## aqueous cleavage of the Si-O bond of Si(OH)-O at a corner of the cage Si4O6, whose other corners bear H (a cluster model of SiO2) by acid hydrolysis with H3O⁺, 3 additional explicit water molecules, 1 M etchant, associative mechanism
ωB97M-V/C-PCM//B3LYP-D4 results
remark: this method missed its lab check; the change with temperature is unreliable; probably too high, as the hydronium must stay beside the bond
log10 of the Eyring rate per bond in s⁻¹ (80 °C, 1 mol/L of etchant): 0.2
log10 of the Eyring rate per bond in s⁻¹ (160 °C, 1 mol/L of etchant): 0.7

## AlN [P63mc], wurtzite, (0001)[1-100] shear at a fixed hydrostatic pressure of 4 GPa, other stress components relaxed, stress and strain relative to the hydrostatic state
r2SCAN meta-GGA results
stiffness of the softest long-wavelength acoustic wave (at 24.5% shear strain): 22.8 GPa

## Si-H bond oxidation by HOCl in aqueous solution (Si cluster model Si(SiH3)3-H), etchant conc. 1 M, single-step oxidation, 3 added explicit H₂O
r2SCAN-D4/SMD//B3LYP-D4 results
remark: this method missed its lab check
Gibbs energy of the reactant complex relative to the separated reactants (25 °C): 30.7 kJ/mol
Gibbs energy of the transition state relative to the separated reactants (Si-O forms, H-O forms, Si-H breaks, O-Cl breaks and 2 H transfers, 25 °C): 79.5 kJ/mol
Gibbs energy of the product complex relative to the separated reactants (25 °C): -317.4 kJ/mol

## P substituting for Ti at the coincidence interface of C54 TiSi2(001) with Si-terminated 3C-SiC(111), one solute atom per 0.59 nm², matched at 3:7 surface cells, rotated by 10.7°, SiC strained by 1.6% and 1%, with a the shortest axis and c the longest
RPBE results
remark: the same calculation in r2SCAN missed its lab check; an idealized interface, with no sites tried inside the SiC; the two sides sheared, so it depends on the coverage; includes a transfer of charge that parted faces wouldn't have
Rice-Wang change in the work of separation per solute atom (negative if embrittling) (solute on the SiC fracture surface): -2.34 eV

## F on O's site in amorphous In-Zn oxide (In:Zn = 2:1), at an O site originally bonded to Zn at 1.87 Å, In at 2.04 Å, Zn at 2.05 Å, Fermi level at the conduction band minimum, against ½F2 and ½O2
HISS results
remark: a learned potential made the glass; not checked against measurements; one site in one model
formation energy (charge +1): -1.24 eV

## reactant complex (RC) for the ligand-exchange reaction SiH2Cl2 + AlI3 → SiHCl2I + AlHI2 in the gas phase, in the singlet electronic state
ωB97M-V//ωB97X-D3(BJ) results
remark: not checked against measurements
enthalpy at 298 K relative to the separated reactants: -36.0 kJ/mol

## hydroxylated α-Al2O3(0001) surface (15.3 bridging OH nm⁻²), reaction O-H* + ZrCp(NMe2)3 → O-Zr(C5H5)(NMe2)2* + HNMe2 (first ligand exchange), lateral cell area of 1.37 nm²
HSE06-D3(BJ)//r2SCAN+rVV10 results
remark: not checked against measurements
adsorption energy before reaction (negative if bound): -1.16 eV
reaction energy (from the separated reactants to the separated products): -0.91 eV
reaction energy (from the separated reactants to the separated products, at the best site found): -1.55 eV
reaction energy (from the separated reactants to the adsorbed products, before desorption): -0.37 eV

## Si(100)-p(2×2) (clean, buckled dimers), surface Si atom (bonded to 3 Si, and to Cl of the adsorbate; 0.3 Å below the adsorbate-free surface's top heavy atom; one of 3 alike) beside reacted InCl3 (split into In (on Si) and 3 × Cl (on Si)), areal coverage of 0.85 per square nanometer
r2SCAN ΔSCF on r2SCAN+rVV10 geometries results
remark: its lab check passed, but had no case like this; other products may be lower
core-level Si 2p3/2 binding energy (from the vacuum level of the adsorbate-free surface, calibrated to one measured line): 105.18 eV
core-level Si 2p3/2 binding-energy shift (relative to the substrate's own line): 0.93 eV
initial-state part of the Si 2p3/2 shift (relative to the substrate's own line): 0.78 eV
final-state (screening) part of the Si 2p3/2 shift (relative to the substrate's own line): 0.15 eV

## amorphous indium gallium zinc oxide (In:Ga:Zn = 2:1:1 in atomic ratio) with interstitial oxygen, site-averaged
HISS results
remark: a learned potential made the glass; not checked against measurements, and a related check on crystals missed
transition level below conduction band (0/-2): 1.28 eV
transition level above valence band (0/-2): 1.97 eV

## bare Mo(110), reaction MoO2Cl2 → MoO2Cl2* (between the inhibitors) at a full inhibitor layer of hexafluoroacetylacetone (enol) (bound by Hhfac → C5HO2F6* + ½ H2; 2.6 per nm²), 1.54 nm² cell, gas at 10 Pa
transition-state theory on r2SCAN+rVV10 results
remark: not checked against measurements; from a constrained structure, not a true saddle; the inhibitors move aside, over an unknown barrier; the top may be a constrained point on the way into the layer; with estimated vibrations
log10 of the net rate per site in s⁻¹, ignoring competing reactions (250 °C): -6.9
log10 of the net rate per site in s⁻¹, ignoring competing reactions (400 °C): -5.5
log10 of the net rate per site in s⁻¹, ignoring competing reactions (550 °C): -4.5

## elementary step HF* → F* + H* on the Si-terminated (011) facet of PtSi (indexed in the cell with b < a < c)
harmonic transition-state theory on RPBE//rev-vdW-DF2 results
log10 of the forward rate constant in s⁻¹ (200 °C): 7.9
log10 of the forward rate constant in s⁻¹ (300 °C): 8.5
log10 of the forward rate constant in s⁻¹ (400 °C): 8.9
log10 of the backward rate constant in s⁻¹ (300 °C, per site at unit coverages): -9.1
log10 of the reaction probability per collision from the gas (300 °C): -5.1

## e + AlBr3 → Br + AlBr2+ + 2e (dissociative ionization, gas phase)
ωB97M-V//ωB97X-D3(BJ) results
remark: not checked against measurements
thermochemical threshold energy at 0 K: 11.65 eV

## Pd_3/θ-TaN(0001)-Ta (clean surface, Ta-terminated), most stable isomer lying flat on the surface
DFT (PBEsol) results
shortest Pd-Pd distance within the cluster: 2.90 Å
shortest distance to a surface Ta atom: 2.57 Å
net Bader charge on the cluster: -1.99 e
net Hirshfeld spin moment on the cluster: 0.0 μB
adhesion energy against the free cluster frozen in this shape (positive if bound): 14.31 eV

## bare Ru(0001) surface, C atom (bonded to H and 2 C, and to 2 Ru of the surface; one of 2 alike) of intact adsorbed RuCp2, areal coverage of 0.99 per square nanometer
RPBE ΔSCF on r2SCAN+rVV10 geometries results
remark: not checked against measurements; partly dissociated, with a bond stretched by over 18%; at best metastable, as a reacted form is lower
core-level C 1s binding-energy shift (relative to C bonded to H, 2 C and Ru in gaseous RuCp2, after adding the adsorbate-free surface's work function): -0.53 eV

## stepped Si(001)-(2×1) (rebonded SB steps, otherwise clean), reaction Cl* + H* → HCl(g) (recombinative desorption) at two neighbouring rebonded atoms at a step's foot (Si-Cl and Ge-H), lateral cell area of 4.73 nm²
RPBE//r2SCAN+rVV10 results
remark: not checked against measurements; a structure isn't fully relaxed; the steps were kept buckled, though a level form with spins is lower in some methods
reaction energy (to the separated products): 1.94 eV

## methylated a-SiO2 (SiOCH model) with 2.8 Si-CH3 and 1.4 OH per nm², reaction [C2H3O2]* + Ru(EtCp)(NC4H4) → EtCp* + [C2H3O2]Ru(NC4H4) (Ru(EtCp)(NC4H4) = (ethylcyclopentadienyl)(pyrrolyl)ruthenium) at a full inhibitor layer of acetic acid (bound by AcOH + OH* → C2H3O2* + H2O; 0.7 per nm²), slab cell with a surface area of 1.45 nm²
ωB97M-V//r2SCAN+rVV10 results
remark: not checked against measurements; a higher saddle may lie on the way; from a constrained structure, not a true saddle; one patch of a glass that a learned potential made; the constraint may raise the top; the slab may have a lower form
transition-state energy (relative to the separated reactants): 3.21 eV
activation barrier (from the adsorbed state): 3.94 eV

## glassy Ta2O5, one N2 molecule
transition-state theory on rev-vdW-DF2 on r2SCAN+rVV10 geometries results
remark: not checked against measurements; a learned potential made the glass; uncertain by an order of magnitude or more; a real film may be far more permeable; in some cells a lower path may be missing, or what the saddle joins is unconfirmed, or the top is approximate, as no saddle converged
log10 of the permeability in mol/(m s Pa) (dilute gas, 25 °C, median over 5 cells): -63.1
log10 of the permeability in mol/(m s Pa) (dilute gas, 200 °C, median over 5 cells): -45.5
log10 of the permeability in mol/(m s Pa) (dilute gas, 400 °C, median over 5 cells): -36.6

## WC [P-6m2], free-standing 0.46 nm diameter [10-10] nanowire, 8 atoms per repeat, as W4C4
PBEsol + non-self-consistent spin-orbit coupling on rescaled r2SCAN geometries results
remark: partly reconstructed from the ideal cut
density of states at the Fermi level (broadened, with the Fermi level inside its gap): 0.0011 states/(eV atom)

## amorphous InGaZnO4, O atom (bonded to 2 In and 1 Ga; to 2 In and 2 Ga without the defect; 2.37 Å from the defect) at interstitial H (charge -1; as a hydroxyl; nearest metals Ga at 2.4 Å, Zn at 2.7 Å, In at 2.7 Å, Ga at 2.9 Å and Ga at 3.0 Å)
HSE06 on r2SCAN geometries results
remark: such values missed their lab check; a learned potential made the glass; metals trap two of the electrons, and in HSE06 such forms are almost never as stable as charge +1; includes a lasting rearrangement of the glass; the sign means little, as η is near 1
quadrupole coupling C_Q of ¹⁷O: 4.53 MHz

## one Y atom on free-standing pristine monolayer 1H-MoTe2, where it lands
r2SCAN+rVV10 results
Bader charge of Y: 1.06 e
Hirshfeld moment of Y: 1.33 μB
net spin moment: 3 μB
shortest Y-Te distance: 2.96 Å

## wurtzite AlN with Nd on 4.17% of the cation sites, stress-free, one quasi-random Al46Nd2N48 cell, single domain
r2SCAN+rVV10 results
remark: not checked against measurements
piezoelectric constant e33: 1.52 C/m²
piezoelectric constant e31: -0.58 C/m²
piezoelectric constant e15: -0.38 C/m²
piezoelectric constant e31,f of a clamped film: -1.04 C/m²

## OsSi [Pm-3m], randomly placed Si atoms on Os sites, concentration 12% on the osmium sublattice, 6.1 per 100 sites overall
LDA on PBEsol geometries results
remark: many defects may have changed form on relaxing
density of states at the Fermi level: 0.23 states/(eV atom)

## monoclinic ZrO2 [P21/c], Ru on Zr's site, net spin 1 μB at charge -3 and 0 μB at charge -4, in a metastable form at charge -3
r2SCAN meta-GGA results
remark: one charge is never the lowest (negative U); a lower electronic state was found; one vibration describes it poorly; such values missed their lab check
Huang Rhys factor (charge -3, from the geometry of charge -4): 47
effective phonon energy (charge -3, along the -3/-4 configuration coordinate): 27 meV
Huang Rhys factor (charge -4, from the geometry of charge -3): 42
effective phonon energy (charge -4, along the -3/-4 configuration coordinate): 27 meV

## Si-Si scission by HF2⁻(aq) (Si model cluster: SiH2(OH)-Si(SiH3)3), 3 additional explicit water molecules, 1 M etchant, associative mechanism
ωB97M-V/SMD//B3LYP-D4 results
remark: this method missed its lab check
Gibbs energy barrier at 25 °C (largest rise from the reactants or any minimum reached first): 44.1 kJ/mol
log10 of the Eyring rate per bond in s⁻¹ (25 °C, 1 mol/L of etchant): 5.1
log10 of the second-order Eyring rate constant per bond in L mol⁻¹ s⁻¹ (25 °C, dilute limit): 5.1